Computed values

Formula & Space group & System & Functional & Remark & Isotropic hf interaction constant a of ⁶⁹Ga [MHz] & Dipolar hyperfine coupling T(⁶⁹Ga) (A∥ = A_iso + 2T) [MHz] \\
\hline
zinc-blende GaP & F-43m & N on P's site next to S on P's site, charge 0, spin 1/2, about Cs symmetry, nucleus: Ga with 1 N at 2.03 Å and 3 P at 2.39 to 2.42 Å, 3.28 Å from the atom with the most spin, mean of 2 alike & DD-PBE0 on HSE06 geometries & this charge is never the stable one; rough, as it's sensitive to the k-mesh; the isotropic part lacks core polarization & 120 & 4.15 \\
GaN (gallium nitride) & - & pair made of a beryllium-for-gallium substitution and a calcium-for-gallium substitution, charge -1, spin 1/2, about C1 symmetry, nucleus: Ga with 4 N at 1.94 to 1.96 Å, 4.46 Å from the atom with the most spin & PBEsol on HSE06 geometries & the isotropic part lacks core polarization & 16.1 & 8.90 \\
zinc-blende GaAs & F-43m & Si on As's site next to Si on As's site, charge -1, spin 1/2, about C2v symmetry, nucleus: Ga with 2 Si at 2.43 to 2.44 Å and 2 As at 2.46 Å, 2.43 Å from the atom with the most spin & PBEsol on HSE06 geometries & probably depends on the cell's size; the isotropic part lacks core polarization & -35.9 & 22.0 \\
beta-Ga2O3 & C2/m & Be on Ga's site next to a vacancy of O, charge 0, spin 1/2, on the Ga site with 4 O at a mean 1.84 Å and the O site with 3 Ga at a mean 1.91 Å, about Cs symmetry, nucleus: Ga with 4 O at 1.83 to 1.86 Å, 3.31 Å from the atom with the most spin, mean of 2 alike & DD-PBE0 on HSE06 geometries & this charge is never the stable one; the isotropic part lacks core polarization & 73.9 & 1.74 \\